MgIn (P4/mmm); HSE06 (remark: not checked against measurements); spin-summed Fermi surface area: 38.5 Å⁻²; ⟨vF⟩: 16.4 ×10⁵ m/s; DOS at EF: 0.343 states/(eV atom)